Simulation summary

According to PBEsol, the band of the O-H stretch of hydrogen-bonded OH bonded to Si (the lower in wavenumber of 2 such; one mode per cell) at the reacting site after the step O-H* + HfCl4 → O-HfCl3* + HCl on α-quartz SiO₂(101̄0) (7.6 vicinal silanols nm⁻²) (1.3 nm² cell) (remark: not checked against measurements; the product may have lower forms) has an IR intensity per cell with the field normal to the surface of 290 km/mol.
According to r²SCAN+rVV10, the band of the C-C stretch of CH3 bonded to C (mixed with the rock of CH3 bonded to C; the 2nd highest in wavenumber of 3 such; 2 modes per cell) at the reacting site after the step N-H* + Mo(NtBu)2(NMe2)2 → N-Mo(NtBu)2(NMe2)* + HNMe2 on (0001) surface of β-Si₃N₄ bearing 6.0 NH₂ and 6.0 NH per square nanometer (1.5 nm² cell) (remark: not checked against measurements; the product may have lower forms) has an IR intensity per cell with the field normal to the surface of 0.5 km/mol.
According to rev-vdW-DF2, the band of the Si-Si stretch of SiH2 bonded to two Si (mixed with the Si-Si stretch of SiH3 bonded to Si; one mode per cell) at the reacting site after the step Si2H6(g) → Si2H5* + H* (at two neighbouring top atoms (bare Si and bare Si)) on otherwise H-covered Si(111) (1.2 nm² cell) (remark: not checked against measurements; the product may have lower forms) has an IR intensity per cell with the field normal to the surface of 0.1 km/mol.
At the rev-vdW-DF2 level, the band of the bend of CH bonded to two C and Pt (mixed with the C-C stretch of CH bonded to two C and Pt; the highest in wavenumber of 4 such; one mode per cell) at the reacting site after the step Pt(MeCp)Me3 → Pt(MeCp)Me2* + Me* on bare (111)-oriented Ir (1.0 nm² cell) (remark: not checked against measurements; other bonds also changed, which the equation doesn't show; the product may have lower forms) shows an IR intensity per cell with the field normal to the surface of 1.2 km/mol.
According to rev-vdW-DF2, the band of the antisymmetric Mo-O stretch of O bonded to Mo (one mode per cell) at the reacting site after the step O-H* + MoO2Cl2 → O-MoO2Cl* + HCl on TiN(111) with one monolayer of O continuing the lattice at the next N sites, every third O carrying H (0.9 nm² cell) (remark: not checked against measurements; an idealized termination; the product may have lower forms) has an IR intensity per cell with the field normal to the surface of 0.4 km/mol.
According to r²SCAN+rVV10, the band of the rock of CH3 bonded to C (mixed with the twist of CH2 bonded to C and Zn; the lower in wavenumber of 2 such; 2 modes per cell) at the reacting site after the step O-H* + ZnEt2 → O-ZnEt* + C2H6 on a-InGaZnO₄ surface at a coverage of 6.9 OH/nm² (1.2 nm² cell) (remark: not checked against measurements; one small patch, and a learned potential made the glass; noisy force constants; the product may have lower forms) has an IR intensity per cell with the field normal to the surface of 0.8 km/mol.
At the PBEsol level, the band of the bend of CH bonded to two C and two Mo (mixed with the C-C stretch of CH bonded to two C and Mo; the highest in wavenumber of 7 such; one mode per cell) at the reacting site before the step C5H5* + H* → CpH (earlier: CpH dissociates at a bond to H) on bare (110)-oriented Mo (1.1 nm² cell) (remark: not checked against measurements) shows an IR intensity per cell with the field normal to the surface of 0.0 km/mol.
According to PBEsol, the band of the torsion of SH2 bonded to Zn (one mode per cell) at the reacting site after the step S-H* + MoO2Cl2 → S-MoO2Cl* + HCl on zinc-blende ZnS(110) with 1 ML of H₂S (one per surface Zn), one-third dissociated into SH and H (1.2 nm² cell) (remark: not checked against measurements; the product may have lower forms; less sure, as it couples to atoms that were held; rough, from few k-points) has an in-plane IR intensity per cell (x + y) of 130 km/mol.
According to r²SCAN+rVV10, the band of the O-H stretch of hydrogen-bonded OH bonded to two Hf (the 2nd highest in wavenumber of 3 such; one mode per cell) at the reacting site after the step O-H* + TiCl4 → O-TiCl3* + HCl on hydroxylated monoclinic HfO2(-111), with 2.3 terminal OH and 2.3 bridging OH per nm² (1.3 nm² cell) (remark: not checked against measurements; the product may have lower forms) has an IR intensity per cell with the field normal to the surface of 17 km/mol.
At the r²SCAN+rVV10 level, the band of the symmetric Si-C stretch of CH3 bonded to Si (one mode per cell) at the reacting site after the step SiMe3(NMe2) → SiMe3* + NMe2* on bare Al(111) (1.1 nm² cell) (remark: not checked against measurements; the product may have lower forms) shows an IR intensity per cell with the field normal to the surface of 8.9 km/mol.
According to PBEsol, the band of the rock of CH2 bonded to C and three Ru (one mode per cell) at the reacting site before the step Et* → CH2=CH2* + H* (earlier: Et is adsorbed alone) on bare (0001)-oriented Ru (1.0 nm² cell) (remark: not checked against measurements) has an IR intensity per cell with the field normal to the surface of 0.0 km/mol.
According to PBEsol, the band of the antisymmetric Si-C stretch of CH3 bonded to Si (mixed with the rock of CH3 bonded to Si; the lower in wavenumber of 2 such; one mode per cell) at the reacting site after the step SiMe3(NMe2) → SiMe3* + NMe2* on uncovered GaN(101̄0) (1.0 nm² cell) (remark: not checked against measurements; the product may have lower forms) has an IR intensity per cell with the field normal to the surface of 0.4 km/mol.
At the HSE06-D3(BJ) level, the band of the bend of NH bonded to three Al (the highest in wavenumber of 4 such; one mode per cell) at the reacting site after the step N-H* + HfCl4 → N-HfCl3* + HCl on NH₂/H-terminated AlN(101̄0) (one NH₂ on each surface Al, one H on each surface N) (0.9 nm² cell) (remark: not checked against measurements; this method's intensities are noisy here, and weak ones by twofold or more; the product may have lower forms) shows an IR intensity per cell with the field normal to the surface of 0.2 km/mol.
According to r²SCAN+rVV10, the band of the rock of CH3 bonded to Si (the higher in wavenumber of 2 such; 3 modes per cell) at the reacting site after the step O-H* + SiMe3(NMe2) → O-SiMe3* + HNMe2 on (0001)-oriented hexagonal La₂O₃ with a hydroxylated surface (OH coverage: 10.0 nm⁻²) (1.2 nm² cell) (remark: not checked against measurements; one of several forms of this termination; the product may have lower forms) has an IR intensity per cell with the field normal to the surface of 2.6 km/mol.